First-principles data

α-cristobalite SiO$_2$(101) slab bearing 4.9 single silanols (≡Si-OH) per square nanometer of surface, band of the antisymmetric Hf-O stretch of OH bonded to Hf (one mode per cell) at the reacting site before the step Hf-O-H* + SiH3(NiPr2) → Hf-O-SiH3* + HNiPr2 (earlier: HfCl4 binds at O-H and loses Cl as HCl, then H2O replaces the grafted group's Cl with OH, releasing HCl (three times)), lateral cell size 1.6 nm² | PBEsol (remark: not checked against measurements; less sure, as it couples to atoms that were held; rough, from few k-points) | I$_{IR}$ per cell (in-plane, x + y) 250 km/mol
a free-standing (001) film of 6 cation layers cut from polar orthorhombic (Pca21) HfO2, polar axis c, 1×2 cell, with 3 × (OH⁻ added on the positive face and H⁺ added on the negative face) per 52 Å² cell | HSE06 on r2SCAN+rVV10 geometries (remark: not checked against measurements; sensitive to the arrangement of H) | vacuum-level shift on going from the negatively to the positively polarised face 0.80 eV
[Pb(H$_2$PO$_4$)(H$_2$O)$_4$]+ in water, roughly square pyramidal, singlet, ligand bound by 1 phosphoryl O, protonated at phosphoryl O ×2; ligand, in any protonation state: phosphate | ωB97M-V/SMD//B3LYP-D4 with no outer waters | highest occupied molecular orbital (HOMO) energy -10.685 eV | orbital energy of the possibly diffuse LUMO 0.587 eV | implicit solvation energy -370.7 kJ mol⁻¹ | dipole moment (origin at the center of mass) 7.83 D
reaction Cu(Me-amd)* + H* → Cu* + HMe-amd* on Cu(111), HMe-amd: N,N'-dimethylacetamidine, Me-amd: N,N'-dimethylacetamidinate | RPBE//rev-vdW-DF2 (remark: the saddle is only one stage's, and another may be higher; DFT didn't follow the whole path) | transition-state energy relative to the separately adsorbed reactants 0.68 eV
Al(CH$_3$CH(CH$_2$)CH$_3$)3Cl adsorbed on the Al/Ir-terminated IrAl(110) surface | optB88-vdW//rev-vdW-DF2 (remark: the same calculation in rev-vdW-DF2 missed its lab check; a bond is so stretched that an adsorbate may be little more than its pieces) | formation energy ΔE$_f$ with respect to solid aluminum and gaseous CH$_4$, HCl and H$_2$ 4.76 eV
decomposition of adsorbed IrH(PF$_3$)$_4$ to adsorbed IrH(PF$_3$)$_3$ and adsorbed PF$_3$ on the Ir(111) surface | harmonic transition-state theory on RPBE//rev-vdW-DF2 (remark: no saddle, as the path falls straight to the products; further bonds break past the saddle; the reactant is unbound in this method, so this means little) | log10(k$_1$/s⁻¹), forward step, T = 200 °C 0.9 | log10(k$_1$/s⁻¹), forward step, T = 300 °C 2.7 | log10(k$_1$/s⁻¹), forward step, T = 400 °C 4.1
the gas-phase dissociative ionization e⁻ + Ru(CO)2(CNMe) → Ru(CO)(CNMe) + CO⁺ + 2 e⁻, CNMe: methyl isocyanide | r2SCAN-D4//ωB97X-D3(BJ) (remark: not checked against measurements; a ground state's spin is unsure) | minimum energy thermochemically required for the reaction at 0 K 15.84 eV
cleavage of hydrogen from surface-bound CNH, with CN and H both staying adsorbed, on θ-CuAl$_2$(001) terminated by aluminum | r2SCAN+rVV10//rev-vdW-DF2 (remark: the same calculation in rev-vdW-DF2 missed its lab check; the surface itself rearranges) | activation energy (E$_a$) relative to the adsorbed reactant state 1.03 eV
amorphous In-Ga-Zn-O (In:Ga:Zn = 4:2:3), O atom (bonded to 1 In, 1 Ga and 1 Zn; 3.12 Å from the defect) at an O vacancy holding one H (charge +1; as H on metal; the missing O was bonded to 2 In and 2 Zn; nearest metals Zn at 1.8 Å, Zn at 1.9 Å, In at 2.0 Å, In at 2.6 Å and In at 3.7 Å) | r2SCAN (remark: such values missed their lab check; a learned potential made the glass) | ¹⁷O quadrupole coupling constant (C_Q) 4.55 MHz | electric field gradient asymmetry parameter 0.07
non-crystalline In-Ga oxide of metal composition In:Ga = 1:1, In atom (bonded to 5 O at 2.06 to 2.15 Å), quenched structure 1, no defects | LAK on r2SCAN geometries (remark: such values missed their lab check, which had only other elements; a learned potential made the glass) | C_Q (e²qQ/h) of ¹¹⁵In 257 MHz
gas-phase reaction Ru(Me-amd)2(CO)2 + NH3 → Ru(NH2)(Me-amd)(CO)2 + HMe-amd, Me-amd: N,N'-dimethylacetamidinato | transition-state theory on ωB97M(2)//PBE0-D3(BJ) (remark: not checked against measurements; the saddle lies below the separated products; the reactants first form a complex; the barrier from the reactants' complex may be much higher) | log10 of the reaction frequency per molecule (s⁻¹) in 100 Pa of co-reactant at 200 °C -5.1 | log10 of the reaction frequency per molecule (s⁻¹) in 100 Pa of co-reactant at 300 °C -2.5 | log10 of the reaction frequency per molecule (s⁻¹) in 100 Pa of co-reactant at 400 °C -0.7
H interstitial near the SiO$_2$/4H-SiC(1$\bar{1}$00) interface, host a-SiO$_2$, depth from interface 1: 1.8 Å, bonded neighbors: 1 O at q = +1, 1 O at q = -1 | r2SCAN (remark: one site in one model; the H stays a proton, with its electrons on the stack's own atoms; the same calculation in HSE06 missed its lab check) | U_eff (q = 0) 0.29 eV
reaction C6H6* → CHCHCHCHCHCH* on Co(0001) | rev-vdW-DF2 (remark: not checked against measurements) | ΔE$_{rxn}$ (species adsorbed separately) 0.56 eV
RuO$_2$ on O-precovered Ru(0001) (9.8 O/nm²), simulation cell of 1.02 nm² in the surface plane | rev-vdW-DF2 (remark: this method missed its lab check on clean surfaces) | adsorption energy ΔE$_{ads}$ (exothermic negative) -3.84 eV | shift in adsorption energy vs. the clean surface (positive if weaker) 1.19 eV
gaseous SbH2(tBu)⁺, doublet, cation of: (tert-butyl)dihydridoantimony | ωB97X-D3(BJ) | Sb–H interatomic distance (central atom to ligand) 1.686 Å | Sb–C interatomic distance (central atom to ligand) 2.212 Å | angle subtended at Sb by C and H 107 degrees | θ(H–Sb–H) 100 degrees
interstitial Fe inside the layer in free-standing monolayer 2H-WSe2 | r2SCAN+rVV10 (remark: the same atoms are lower as another defect; not checked against measurements) | defect formation energy in the neutral charge state, with the Fe chemical potential set by bcc Fe 3.80 eV
gas-phase reaction AlMe2(NEtMe) → AlMe(NEtMe) + Me | a collision-limit estimate on PBE0-D3(BJ) (remark: not checked against measurements) | log10 of the upper-bound first-order rate constant (s⁻¹) in the high-pressure limit at 200 °C -18.9 | log10 of the upper-bound first-order rate constant (s⁻¹) in the high-pressure limit at 300 °C -12.4 | log10 of the upper-bound first-order rate constant (s⁻¹) in the high-pressure limit at 400 °C -7.9
gas-phase silylation reaction TiI4 + Si2H6 → Ti(SiH3)I3 + SiH3I | transition-state theory with Eckart tunneling on PBE0-D3(BJ)//ωB97X-D3(BJ) (remark: not checked against measurements) | log10 rate constant (cm3 molecule-1 s-1, 100 °C, high-P limit) -33.7 | log10 rate constant (cm3 molecule-1 s-1, 200 °C, high-P limit) -29.6 | log10 rate constant (cm3 molecule-1 s-1, 300 °C, high-P limit) -26.9 | log10 rate constant (cm3 molecule-1 s-1, 400 °C, high-P limit) -24.9
free-standing ($\bar{1}$11) slab of monoclinic (P21/c) ZrO$_2$ with 5 cation layers, NH$_3$ adsorbed on both faces, 1 per 44 Å² on each | r2SCAN+rVV10 (remark: not checked against measurements) | average metal–NH$_3$ bond length of surface μ_1-NH$_3$ 2.39 Å | average q$_{Bader}$ of surface NH$_3$ bound to 1 cation 0.06 e | ⟨M–O⟩ bond length of 2-coordinated surface O atoms 2.02 Å | average Bader charge on surface O atoms bonded to 2 cations -1.26 e | ⟨M–O⟩ bond length of 3-coordinated surface O atoms 2.16 Å | average Bader charge on surface O atoms bonded to 3 cations -1.34 e
perovskite SrTiO3 with 1 Y for Ti and 1 interstitial H in 4 formula units, lowest arrangement found, stress-free, space group P1 | DD-PBE0 on r2SCAN+rVV10 geometries (remark: not checked against measurements) | calculated energy gap 3.83 eV
orthorhombic intermetallic ZrAl (Cmcm), Zr$_\text{i}$ defect | r2SCAN (remark: not checked against measurements; its lowest form is Zr on Al's site plus Al interstitial) | migration volume along b -2.2 Å3 | attempt frequency for hops along the b axis (Vineyard theory) 20 THz | absolute value of the imaginary vibrational frequency of the transition state for the hop along b 1.4 THz
holes self-trapped as a peroxide in the +2 charge state in amorphous indium gallium oxide (In:Ga atomic ratio 1:5), located within a few Å of an O atom contributing to the VBM, whose bonds were originally 1.86 Å to Ga and 2.03 and 2.13 Å to In | HISS (remark: a learned potential made the glass; not checked against measurements, and a related check on crystals missed; a single hole may be bound too weakly; one site in one model) | effective two-electron correlation energy (U_eff) -0.54 eV
isolated Ne⁰–As⁰ atom pair, lowest-energy electronic solution found, head-on encounter, energy as E$_{CM}$ | scalar-relativistic r2SCAN (remark: not checked against measurements) | classical turning point at 1000 eV 0.435 Å | classical turning point at 3000 eV 0.2854 Å
gas-phase dipolar dissociation e⁻ + MgCl → Mg⁺ + Cl⁻ + e⁻ | r2SCAN-D4//ωB97X-D3(BJ) (remark: not checked against measurements) | minimum energy thermochemically required for the reaction at 0 K 7.34 eV
gaseous CHF2Cl⁻, doublet, in loosely held pieces, anion of: chlorodifluoromethane | ωB97X-D3(BJ) | spin population (Hirshfeld) of each fluorine atom 0.11 | Hirshfeld ρ$_s$(Cl) 0.01
bare W(110), reaction SiH3* → SiH2* + H* (further dissociation; following SiH4 → SiH3* + H*; the grafted Si is bonded to three W of the surface), 1.13 nm² cell | RPBE//r2SCAN+rVV10 (remark: not checked against measurements) | reaction energy -0.36 eV
gaseous ZrF4(NH3), name: amminetetrafluorozirconium | r2SCAN-D4//ωB97X-D3(BJ) (remark: not checked against measurements; the ion is at best metastable) | E(neutral) − E(anion) at the anion's equilibrium geometry 0.92 eV
cubic nickel monoaluminide (Pm$\bar{3}$m), Ti$_\text{Ni}$ defect | r2SCAN (remark: not checked against measurements) | Ti impurity formation energy, referenced to bulk Ti and bulk Ni 1.88 eV
aqueous cleavage of the Si-O bond of SiF3-OB(OH)3⁻ (a cluster model of borosilicate glass) by acid hydrolysis with H3O⁺, associative pathway, 3 additional explicit waters, etchant concentration 1 mol/L | LC-ωPBE-D3(BJ)/SMD//B3LYP-D4 (remark: this method missed its lab check) | relative Gibbs energy of the pre-reactive complex (25 °C, separated reactants as zero) -2.9 kJ mol⁻¹ | Gibbs free energy change at 25 °C from the separated reactants to transition state 1 (Si-O bond-forming step) 19.8 kJ mol⁻¹ | G(first intermediate, adduct) − G(separated reactants) at 25 °C 10.6 kJ mol⁻¹ | G(TS2) − G(separated reactants) for H transfer at 25 °C 21.0 kJ mol⁻¹ | Gibbs free energy change from the separated reactants to the second intermediate, an adduct, at 25 °C 10.4 kJ mol⁻¹ | ΔG(TS3, H transfer) vs. separated reactants at 25 °C 13.3 kJ mol⁻¹
amorphous Si$_3$N$_4$ with one added Tl atom, q = +3 e, Fermi level in mid-gap, arithmetic mean over the global-minimum sites of the cells | r2SCAN+rVV10 on r2SCAN geometries (remark: not checked against measurements; a learned potential made the glass; charge or spin leaves the guest in some cells; the guest binds to a flaw of the glass in some cells) | solution energy referenced to bulk Tl 5.24 eV | incorporation energy relative to an isolated Tl atom 2.89 eV
the gas-phase dissociative electron attachment e⁻ + SeMe(SMe) → SeMe + SMe⁻ | CCSD(T)//ωB97X-D3(BJ) (remark: not checked against measurements) | minimum energy thermochemically required for the reaction at 0 K 0.56 eV
reaction in which H$_2$O$_2$ oxidizes the Si-Si bond of the silicon model cluster SiH$_2$F-SiH$_3$ in water, 3 more waters included explicitly, 1 mol dm⁻³ etchant, oxidation proceeds stepwise | PBE0-D3(BJ)/SMD//B3LYP-D4 (remark: this method missed its lab check) | relative Gibbs energy of the pre-reactive complex (25 °C, separated reactants as zero) 24.8 kJ mol⁻¹ | relative Gibbs free energy of TS1 (Si-O bond forming and 2 H transfers, 25 °C, separated reactants set to zero) 43.8 kJ mol⁻¹ | G(adduct intermediate) − G(separated reactants) at 25 °C 37.1 kJ mol⁻¹ | Gibbs energy of the second transition state relative to the separated reactants (2 Si-O bonds form, Si-Si breaks, O-O breaks and 2 H transfers, 25 °C) 75.2 kJ/mol | free energy of the product complex with respect to the isolated reactants at 25 °C -484.8 kJ mol⁻¹